Calculated properties

* Zr3Ti2Co3 in Cmcm: r2SCAN meta-GGA Neel temperature 88 K